Calculated properties

At the DFT (PBE) level, MnFe6 (100) (C2/m) (13.3 Å thick film) shows a work function Φ of 4.23 eV.